{"compound": "Hg3ZnTe4", "space_group": "P-43m", "system": "Sb substituting for Te, 1 in 16", "method": "DFT-PBEsol", "remark": "doubtful", "substitution energy E_sub [eV]": 0.86}
{"compound": "WMoSe4", "space_group": "P-6m2, #187", "system": "Nb substituting for Mo (NbMo), -1.2% biaxial strain in the (0001) plane, 1/4 doping", "method": "r2SCAN+rVV10", "remark": "doubtful: it includes the strain energy of another functional's geometry", "substitution energy E_sub [eV]": -0.24}
{"compound": "TiTaAl4", "space_group": "Amm2, #38", "system": "Ge substituting for Al (GeAl) (site 3 of 4), on 1 of 24 sublattice sites", "method": "DFT-r2SCAN", "remark": "doubtful: it includes the strain energy of another functional's geometry", "substitution energy E_sub [eV]": 0.61}
{"compound": "BiSb3SeTe5", "space_group": "R3m, #160", "system": "P substituting for Se (PSe), on 1 of 4 sublattice sites", "method": "r2SCAN+D3(BJ)", "substitution energy E_sub [eV]": 1.23}
{"compound": "Bi4Sb2Te9", "system": "Ti substituting for Sb in a sheet, 1 in 4", "method": "DFT-PBEsol", "substitution energy E_sub [eV]": -0.93}
{"compound": "Pb2ZrTiO6", "space_group": "P4mm", "system": "In substituting for Pb (site 2 of 2), 1 in 8", "method": "DFT-PBE", "substitution energy E_sub [eV]": 0.98}
{"compound": "Ag4Br3Cl", "space_group": "Pm-3m", "system": "Pb substituting for Ag (next to 6 Br), 1 in 16", "method": "DFT-PBE", "remark": "doubtful", "substitution energy E_sub [eV]": 0.02}
{"compound": "PtPdGeSi", "space_group": "P2_1/m, #11", "system": "Ga substituting for Ge (GaGe), on 1 of 8 sublattice sites", "method": "r2SCAN+rVV10", "remark": "doubtful: it includes the strain energy of another functional's geometry", "substitution energy E_sub [eV]": -0.69}
{"compound": "YCuAs2", "space_group": "P4/nmm, #129", "system": "Sn substituting for As (SnAs) (4-fold site), on 1 of 16 sublattice sites", "method": "optB88-vdW", "remark": "doubtful: it includes the strain energy of another functional's geometry", "substitution energy E_sub [eV]": 1.49}
{"compound": "Li5CuCl6", "space_group": "P3m1, #156", "system": "Cd substituting for Li (CdLi) (site 2 of 5), on 1 of 15 sublattice sites", "method": "DFT-PBE", "substitution energy E_sub [eV]": 3.45}
{"compound": "Sc2GaN3", "space_group": "P-1", "system": "Hf substituting for Sc (site 3 of 3), 1 in 8", "method": "MACE-MPA-0 (machine-learned potential)", "substitution energy E_sub [eV]": 0.03}
{"compound": "VRu2Fe", "space_group": "Fm-3m", "system": "Mo substituting for V, 1 in 8", "method": "MACE-MPA-0 (machine-learned potential)", "substitution energy E_sub [eV]": 1.05}
{"compound": "Ni2Zn2SbAs", "space_group": "P4mm", "system": "P substituting for As, 1 in 4", "method": "PET-OMAD-S (machine-learned potential)", "substitution energy E_sub [eV]": -0.02}
{"compound": "CaMg7Si4", "space_group": "P-43m, #215", "system": "Al substituting for Mg (AlMg) (site 1 of 3), on 1 of 14 sublattice sites", "method": "DFT-r2SCAN", "remark": "doubtful: it includes the strain energy of another functional's geometry", "substitution energy E_sub [eV]": 0.81}
{"compound": "GaAl3O6", "space_group": "Cm, #8", "system": "P substituting for O (PO) (site 1 of 6), on 1 of 18 sublattice sites", "method": "DFT (LDA)", "remark": "doubtful: it includes the strain energy of another functional's geometry", "substitution energy E_sub [eV]": 7.37}
{"compound": "SnSiO4", "space_group": "Cmmm, #65", "system": "Sb substituting for Si (SbSi), on 1 of 4 sublattice sites", "method": "DFT-PBEsol", "substitution energy E_sub [eV]": 4.53}
{"compound": "α-Si3N4", "system": "Ga substituting for Si (GaSi) (site 1 of 2), on 1 of 12 sublattice sites", "method": "DFT-PBEsol", "substitution energy E_sub [eV]": 3.86}
{"compound": "theta-Al2O3", "space_group": "C2/m", "system": "Zr substituting for Al (4-fold site), 1 in 12", "method": "DFT (LDA)", "substitution energy E_sub [eV]": 2.55}
{"compound": "MgVAs2", "space_group": "P63/mmc", "system": "Au substituting for Mg, 1 in 8", "method": "SevenNet-l3i5 (machine-learned potential)", "substitution energy E_sub [eV]": 0.03}
{"compound": "CsCl-type MnV", "system": "Ag substituting for vanadium (Ag_V), on 1 of 16 sublattice sites", "method": "TPSS", "remark": "doubtful: it includes the strain energy of another functional's geometry", "substitution energy E_sub [eV]": 3.29}
{"compound": "LuAl3", "space_group": "P6_3/mmc, #194", "system": "Pb substituting for Al (PbAl), on 1 of 18 sublattice sites", "method": "DFT-r2SCAN", "substitution energy E_sub [eV]": 1.12}
{"compound": "YbBiSb", "space_group": "Amm2, #38", "system": "Pb substituting for Sb (PbSb) (next to 4 Bi, 2 Sb and 6 Yb), on 1 of 12 sublattice sites", "method": "DFT-r2SCAN", "remark": "doubtful: it includes the strain energy of another functional's geometry", "substitution energy E_sub [eV]": 0.28}
{"compound": "VNb2CN2", "space_group": "P-6m2, #187", "system": "Bi substituting for vanadium (Bi_V), on 1 of 4 sublattice sites", "method": "SCAN", "remark": "doubtful: it includes the strain energy of another functional's geometry", "substitution energy E_sub [eV]": 7.48}
{"compound": "SiCO4", "space_group": "C222_1, #20", "system": "Al substituting for Si (AlSi), on 1 of 4 sublattice sites", "method": "DFT-PBEsol", "substitution energy E_sub [eV]": 1.81}
{"compound": "CuAu-I-type Ga2SbAs", "system": "Zn substituting for Ga (ZnGa), on 1 of 16 sublattice sites", "method": "DFT-r2SCAN", "remark": "doubtful", "substitution energy E_sub [eV]": 0.40}
{"compound": "Ge3Si3N8", "space_group": "Pm, #6", "system": "S substituting for N (SN) (site 3 of 8), on 1 of 16 sublattice sites", "method": "MACE-MPA-0 (machine-learned potential)", "substitution energy E_sub [eV]": 2.29}
{"compound": "chalcopyrite CuBS2", "system": "Be substituting for B (BeB), on 1 of 8 sublattice sites", "method": "DFT-PBE", "remark": "doubtful: it includes the strain energy of another functional's geometry", "substitution energy E_sub [eV]": -1.09}
{"compound": "2H-AlN", "system": "Cd substituting for Al (CdAl), on 1 of 18 sublattice sites", "method": "DFT (LDA)", "substitution energy E_sub [eV]": 6.23}
{"compound": "HfTaSe2Te2", "space_group": "Pm, #6", "system": "Br substituting for Se (BrSe) (next to 2 Hf and 1 Ta), on 1 of 8 sublattice sites", "method": "DFT (LDA)", "remark": "doubtful: it includes the strain energy of another functional's geometry", "substitution energy E_sub [eV]": -0.32}
{"compound": "fergusonite YNbO4", "system": "Ti substituting for Nb (TiNb), on 1 of 4 sublattice sites", "method": "DFT-PBEsol", "substitution energy E_sub [eV]": 1.79}
{"compound": "YNi2Si2", "space_group": "I4/mmm, #139", "system": "In substituting for Si (InSi), on 1 of 10 sublattice sites", "method": "DFT-PBEsol", "substitution energy E_sub [eV]": 1.85}
{"compound": "Al3B2P5", "space_group": "Cm, #8", "system": "S substituting for P (SP) (next to 1 Al and 3 B), on 1 of 15 sublattice sites", "method": "DFT-PBEsol", "remark": "doubtful: it includes the strain energy of another functional's geometry", "substitution energy E_sub [eV]": 0.51}